DFT results

amorphous HfO2/amorphous Al2O3 heterostructure, O atom (bonded to 4 Al at 1.81 to 2.11 Å; 3.9 Å into the amorphous Al2O3 from the interface) in a stack / PBEsol ΔSCF on HSE06 geometries (remark: atoms' shifts narrowly missed their lab check; one small model of the interface; the band offset between the layers probably has the wrong sign) / O 1s core-level shift with respect to the mean binding energy in the a-HfO2 interior: 1.36 eV / O 1s binding-energy shift in the initial-state approximation, referenced to the mean line inside the amorphous HfO2 layer: 0.44 eV / O 1s final-state shift vs. the mean BE inside the a-HfO2 layer: 0.92 eV
Ge-H bond scission by HF in GeH(GeH3)(OH)-H (a Ge model cluster) in water, 1 M etchant, +3 explicit H2O, direct reaction, no adduct formed / ωB97M-V/C-PCM//B3LYP-D4 (remark: this method missed its lab check) / complexation free energy at 25 °C (reactant complex minus separated reactants): 22.7 kJ/mol / Gibbs free energy of activation for Ge–F bond formation, Ge–H bond cleavage and 4 H transfers at 25 °C relative to the separated reactants: 126.0 kJ/mol / Gibbs free energy of the product complex relative to the separated reactants at 25 °C: -11.3 kJ/mol
clean (110) surface of molybdenum, reaction [C6H5O]* + MoCl5 → Cl* + [C6H5O]MoCl4* at a full inhibitor layer of phenol (bound by phenol → C6H5O* + ½ H2; 2.6 per nm²), 1.54 nm² surface unit cell, gas-phase pressure of 10 Pa / transition-state theory on r2SCAN+rVV10 (remark: not checked against measurements; each molecule is taken to wait as the bound ion; the adsorbed precursor is ionized, so this holds only at about one per cell; with estimated vibrations) / log10(ν / s⁻¹) of the reaction out of the adsorbed state at 400 °C: 12.0 / log10 of the rate constant from the adsorbed state in s⁻¹ at 400 °C: 6.2
gas-phase EI fragmentation GaHFCl + e⁻ → [GaFCl]⁺ + H + 2e⁻ / ωB97M-V//ωB97X-D3(BJ) (remark: not checked against measurements) / thermodynamic threshold energy at 0 K: 11.95 eV